Calculated properties

amorphous 2:2:1 indium-gallium-zinc oxide, O atom (bonded to 2 In and 1 Zn at 1.97 to 2.09 Å), quenched sample no. 5, free of defects
functional: r2SCAN with semicore states
remark: such values missed their lab check; a learned potential made the glass
¹⁷O quadrupole coupling constant (C_Q): 4.30 MHz

C$_2$H$_3$⁻ formation by dissociative electron capture in gaseous GeH(vinyl) with loss of neutral GeH
functional: r2SCAN-D4//ωB97X-D3(BJ)
remark: not checked against measurements
thermochemical threshold at 0 K: 2.51 eV

Cl-Si(100) surface (2×1, 1 Cl on each dimer atom), etch step (*Si)2(*SiCl)Si• + CF3I(g) → (*Si)2(*SiCl)SiI + CF3(g) (the dangling bond taking I from CF3I), 1.18 nm² slab model
functional: RPBE//r2SCAN+rVV10
remark: r2SCAN+rVV10 missed its lab check on barriers; no saddle was found; semilocal DFT tends to lower or remove radicals' barriers
max(E$_{later}$ − E$_{earlier}$) over all pairs of states on the reaction pathway, desorption included: 0.00 eV

TaP [I4$_1$md], self-supporting film (orientation (100), thickness 0.66 nm), 4 monolayers, 300 K, transport along [010]
functional: PBEsol + non-self-consistent spin-orbit coupling on rescaled r2SCAN geometries
remark: not checked against measurements
G$_{ball}$/W: 3.12 G₀/nm
ballistic conductance per unit area: 0.366 ×10¹⁵ S/m²
ballistic conductance per unit area relative to bulk: 10.2
relative conductivity σ/σ$_{bulk}$ (constant-τ approximation, same τ for both): 6.72

amorphous oxide of Ga and Zn in the atomic ratio 1:2, O atom (neighbours Ga at 1.87 Å (which has 4 O), Ga at 1.87 Å (4 O), Ga at 1.91 Å (3 O); 3.04 Å from the defect) at an O vacancy holding one H (charge 0; as H on metal; the missing O was bonded to 1 Ga and 3 Zn; nearest metals Ga at 2.0 Å, Zn at 2.0 Å, Zn at 2.3 Å, Zn at 2.6 Å and Ga at 3.5 Å)
functional: LAK on r2SCAN geometries
remark: a learned potential made the glass; this form is never the stable one in HSE06
N$_s$↑ − N$_s$↓ in the atom's PAW sphere: 0.009 electrons
spin-up minus spin-down p occupancy of the atom's PAW sphere: 0.047 electrons

dissociation of adsorbed HCOOH into adsorbed COOH and H on F-precovered Mo(110) (7.1 F atoms per nm²), lateral cell area: 1.12 nm²
functional: r2SCAN+rVV10//rev-vdW-DF2
remark: the same calculation in rev-vdW-DF2 missed its lab check on clean surfaces' barriers; the layer rearranges into a higher form than its reference, and a lower one may exist; the barrier may be too high, as the path starts above the reactants' lowest state
reaction barrier measured from the adsorbed reactant: 0.49 eV

underdense amorphous InGaZnO$_4$ of density 5.24 g/cm³, O atom (bonded to 1 In, 1 Ga and 1 Zn; to 1 In, 1 Ga and 2 Zn without the defect; 2.91 Å from the defect) at an O vacancy holding one H (charge +1; as H on metal; the missing O was bonded to 2 Ga and 2 Zn; nearest metals Ga at 1.8 Å, Ga at 1.9 Å, Zn at 2.6 Å, Zn at 3.3 Å and Zn at 3.6 Å)
functional: LAK on r2SCAN geometries
remark: such values missed their lab check; a learned potential made the glass
¹⁷O quadrupole coupling constant (C_Q): 3.65 MHz

W-rich antiphase boundary on (0 0 1) with displacement vector 1/3[0 0 -1] in C11b WSi2
functional: DFT-r2SCAN
excess volume per area (against the perfect crystal with as many atoms): 0.35 Å
shortest Si–Si interatomic distance: 2.58 Å
minimum Si-W distance: 2.57 Å
shortest W–W interatomic distance: 2.84 Å

zinc substituting for aluminum near the interface of amorphous Al$_2$O$_3$ on amorphous InGaZn$_4$O$_7$, 2.1 Å deep in the a-Al$_2$O$_3$ layer measured from interface 1, bonded to 4 O
functional: HISS
remark: one site in one model; shallow levels aren't counted
equilibrium charge state over the entire bandgap of amorphous InGaZn$_4$O$_7$: -1 e

second intermediate in the aqueous cleavage of the Si-O bond of Si(OSiH3)2F-OSiH3 (a cluster model of SiO2) by water (helped by NH3), 3 further explicit waters, etchant at 1 mol/L, associative path; at this point: adduct
functional: B3LYP-D4/C-PCM
Si-O bond distance (bond to the leaving group): 1.650 Å

gaseous MoOCl(OEt), name: chloro(ethoxo)oxomolybdenum
functional: PBE0-D3(BJ)//ωB97X-D3(BJ)
remark: not checked against measurements
ionisation energy (vertical): 8.46 eV
AIE: 8.06 eV
vertical electron affinity: 1.23 eV
EA (adiabatic): 1.38 eV
anion vertical detachment energy: 1.53 eV

P4mm PbTiO$_3$(001) ferroelectric capacitor with SrO-terminated SrRuO$_3$(001) top and bottom electrodes in short circuit, 17 cation layers, TiO$_2$-terminated, -3% biaxial strain, cubic perovskite SrRuO$_3$ strained to match the film, abrupt interfaces, single domain
functional: HSE06 band edges on the r2SCAN+rVV10 line-up
remark: this method missed its lab check; sensitive to spin; carriers spilled into the film in r2SCAN+rVV10, so barriers and fields reflect a pinned band edge, not the interface
electron barrier Φ$_e$ at the interface with negative bound polarization charge: 2.78 eV
Schottky barrier for electrons Φ$_{Bn}$ (P toward the contact): -0.06 eV
hole Schottky barrier height with polarization pointing away from the interface: 0.17 eV
Φ$_p$ (P pointing toward the interface): 3.00 eV

Al [Fm$\bar{3}$m], substitutional Mg (Al site) at the 1/2⟨110⟩ dislocation of 60° character, slip vector 1/2⟨110⟩ on (111), line sense along ⟨110⟩, one defect per 8.5 Å of dislocation length
functional: r2SCAN on PBEsol geometries
remark: this method missed its lab check
segregation energy to the dislocation, sign chosen so that positive means attraction: 0.21 eV

a 3-atom Co cluster on Pt(111), lowest form found, unreacted with the surface
functional: RPBE
remark: the same calculation in r2SCAN+rVV10 missed its lab check
energy gain per atom on clustering of isolated adatoms (positive if clustering is favorable): 0.24 eV
E_(N−1) + E$_1$ − E$_N$ (adsorbed clusters and isolated adatom): 0.62 eV
ΔE per atom relative to bulk metal: 0.69 eV
per-atom atomisation energy of the adsorbed cluster into gas-phase atoms, leaving the clean slab: 3.66 eV

gaseous SbH(NCO), name: hydrido(isocyanato)antimony
functional: ωB97M-V//ωB97X-D3(BJ)
remark: not checked against measurements
EA (adiabatic): 1.79 eV

amorphous 10:1:1 indium-gallium-zinc oxide, O atom (neighbours Ga at 1.81 Å (which has 3 O), In at 2.11 Å (6 O), In at 2.15 Å (6 O); 3.21 Å from the defect) at an O vacancy (charge +1; the missing O was bonded to 2 In and 1 Ga; nearest metals Ga at 2.0 Å, In at 2.3 Å, In at 2.7 Å, Zn at 3.6 Å and Ga at 3.8 Å)
functional: LAK on r2SCAN geometries
remark: not checked against measurements; a learned potential made the glass; this form is never the stable one in HSE06
one-third of the trace of the ¹⁷O hyperfine tensor: -57.6 MHz
smallest-magnitude ¹⁷O A-tensor principal component: -44.9 MHz
¹⁷O hyperfine principal value (intermediate in magnitude): -45.4 MHz
largest-magnitude principal value of the ¹⁷O hyperfine tensor: -82.4 MHz

TiCuSi [Pnma], r2SCAN-optimized geometry with lattice parameters b < a < c
functional: LAK
areal ballistic conductance for transport normal to the (111) plane: 0.386 ×10¹⁵ S/m²

a-Al$_2$O$_3$ with an OH site density of 7.2 sites/nm², reaction O-H* + Hf(MeCp)2Me2 → O-Hf(MeCp)2Me* + CH4 (Hf(MeCp)2Me2 = dimethylbis(methylcyclopentadienyl)hafnium), slab cell with a surface area of 2.22 nm²
functional: r2SCAN+rVV10
remark: not checked against measurements; one patch of a glass that a learned potential made; the slab has a lower form
reaction energy with the products still adsorbed, referenced to the separated reactants: -2.90 eV
reaction energy between isolated reactants and isolated products: -2.64 eV
E$_{des}$ of the gaseous product: 0.25 eV

the aqueous cleavage of the Ga-O bond of Ga(OH)2(H2O)-OSn(OH)3 (a cluster model of an oxide of In, Ga, Zn or Sn, such as IGZO or ITO) by OH⁻, 3 further explicit waters, etchant at 1 mol/L, hydrolysis
functional: ωB97M-V/C-PCM//B3LYP-D4
remark: this method missed its lab check; the metal has fewer neighbors than in many solids, so may react far more easily than its film; the metal may hold too few waters; ωB97M-V's barriers on metals are below measured ones; forms with a further bridge, which can be much lower, were left out
ΔG‡(25 °C, largest rise from reactants or any earlier minimum): 29.9 kJ/mol
lg(k/s⁻¹) per bond from Eyring theory at 25 °C and c(etchant) = 1 mol/L: 7.6

IrAl [Pm$\bar{3}$m], self-supporting film (orientation (100), thickness 3.14 nm), 21 atomic layers thick, Al-terminated top and bottom, current in the [010] direction at 300 K
functional: DFT-r2SCAN
remark: not checked against measurements; magnetic here, unlike the bulk, perhaps spuriously
ballistic conductance per unit width at E − E$_F$ = -0.2 eV: 11.3 G₀/nm
ballistic conductance per unit width at E − E$_F$ = -0.1 eV: 12.0 G₀/nm
ballistic conductance per unit width at E − E$_F$ = +0.1 eV: 15.6 G₀/nm
ballistic conductance per unit width at E − E$_F$ = +0.2 eV: 18.8 G₀/nm

amorphous MoO$_3$, OH coverage 4.1 nm⁻² (native MoOx model), reaction Hf(OiPr)4 → Hf(OiPr)3* + OiPr* (Hf(OiPr)4 = tetraisopropoxohafnium), slab cell with a surface area of 1.46 nm²
functional: optB88-vdW//r2SCAN+rVV10
remark: r2SCAN+rVV10 missed its lab check on barriers; from a constrained structure, not a true saddle; includes a rearrangement of the surface; one patch of a glass that a learned potential made
barrier height measured from the adsorbed state: 0.36 eV

gaseous Mo(O2CH)3, name: tris(formato)molybdenum
functional: binary-encounter-Bethe (BEB) theory on Hartree-Fock orbitals with an ωB97M-V threshold
remark: not checked against measurements; Hartree-Fock's electronic state may differ from DFT's
maximum of the total ionization cross section σ$_{ion}$(E) for electron collisions: 16.6 Å²
peak position of the electron-impact ionization cross section: 98 eV

capture of a free electron by vapor-phase ZrCl$_3$(NCO) with dissociation to ZrCl$_3$⁻ + NCO
functional: B2GP-PLYP-D3(BJ)//ωB97X-D3(BJ)
remark: not checked against measurements; a ground state's spin is unsure; spin-contaminated
thermochemical threshold at 0 K: 3.91 eV

[Bi(C$_2$H$_3$N$_3$)(H$_2$O)$_7$]³⁺ complex in water, square antiprismatic, singlet, ligand bound by 1 ring N, protonated at ring N; ligand, in any protonation state: 1,2,4-triazole
functional: ωB97M-V/SMD//B3LYP-D4 with no outer waters
Bi–ligand Wiberg bond order (ring N donor): 0.36
lowest Bi–OH2 Wiberg bond index: 0.19
max Wiberg BO for Bi–aqua bonds: 0.24